Hf2Zr2S5Te3, Cl substituting for S (site 3 of 5) in a sheet, 1 in 15 by PBEsol → substitution energy -0.4 eV
NiPt₂ (space group No. 139), (100)-oriented surface, 6.8 Å thick film by N12 → net magnetic moment 0.5 μB per atom
InAg₈ (space group No. 139), (001)-oriented surface, 8.3 Å thick film by r²SCAN+SOC → theoretical band gap 0.0 eV
In₂AgAu₇Sb₂ (space group No. 139), lead-for-antimony substitution (PbSb), 1/4 substitution by r2SCAN → substitution energy -0.1 eV
dihafnium sulfide (space group No. 164) by r²SCAN+SOC → density of states within about 0.4 eV of the Fermi level 0.276 states/eV per atom
Zn₄YMg₈ (space group No. 12) by r2SCAN → lattice constant a 11.12 Å, lattice constant b 9.725 Å, lattice constant c 5.431 Å
Al₆Fe₆CuMn₃ (space group No. 5) by PBEsol (remark: doubtful) → density of states within about 0.4 eV of the Fermi level 1.063 states/eV per atom, spin polarisation near the Fermi level -4.93 %, largest spin moment on one atom 0.963 μB, energy of mixing from Mn2Fe3Al3 and Cu2Fe3Al3 in the Immm structure 42.77 meV/atom
PdNaKSe₂ (space group No. 36), (110)-oriented surface, 14.3 Å thick film by PBEsol → mean distance to the nearest neighbour 2.688 Å, distance between the film's outermost nuclei 13.41 Å, shortest distance between two atoms 2.359 Å